DFT results

m-Hf0.5Zr0.5O2 (-111) slab in vacuum (P21/c, 3 cation layers), alternating planes of hafnium and zirconium, uptake of 4 H2O per 44 Å² cell on each face by r2SCAN+rVV10 (remark: the same calculation in HSE06 missed its lab check; some molecules are loosely bound and turn easily; sensitive to the arrangement of H; the k-mesh can miss a band edge) => ionisation energy (from the bulk band edge, mean of both faces) 5.56 eV
vacuum-separated ZrO2 (001) slab containing 12 cation planes and constructed from the non-centrosymmetric orthorhombic structure (space group Pca2_1), polar axis [001], positive face: F⁻ added, negative face: O → F, 1 each per 27 Å² by r2SCAN+rVV10 (remark: not checked against measurements; the k-mesh can miss a band edge) => ionisation energy (polarization's positive face) 6.66 eV, ionisation energy (polarization's negative face) 7.30 eV, electron affinity (polarization's positive face) 2.70 eV, electron affinity (polarization's negative face) 3.33 eV, theoretical band gap (counting any surface states) 3.96 eV
a free-standing (001) film of 8 cation layers cut from polar orthorhombic (Pca21) HfO2, polar axis c, with 2 × (O replaced by 2 F) on each face per 26 Å² cell, faces named by its polarization as cut by r2SCAN+rVV10 (remark: not checked against measurements; the film left that phase as it relaxed, and what it became depends on the search; the k-mesh can miss a band edge) => ionisation energy (polarization's positive face) 7.76 eV, ionisation energy (polarization's negative face) 7.76 eV, electron affinity (polarization's positive face) 3.15 eV, electron affinity (polarization's negative face) 3.15 eV, theoretical band gap (counting any surface states) 4.61 eV
m-HfO2 (-111) slab in vacuum (P21/c, 6 cation layers), bare, defects per 44 Å²: 2 Gd on Hf and 1 V_O, dopant position: cation layer 2 (surface = 1) by r2SCAN+rVV10 (remark: not checked against measurements; the k-mesh can miss a band edge; 4f levels left out) => ionisation energy (face near the dopants) 6.34 eV, ionisation energy (far face) 6.35 eV, electron affinity (face near the dopants) 2.55 eV, electron affinity (far face) 2.56 eV, theoretical band gap (counting any surface states) 3.78 eV